DFT results

BaAu2PbO4 [C2/m], (010) surface, 7.6 Å film; r2SCAN (remark: doubtful: it includes the strain energy of another functional's geometry); surface energy γ 0.4 J/m²
chalcopyrite ZnGeP2 [I-42d], (110) surface, 5.8 Å film; PBEsol; surface energy γ 0.9 J/m²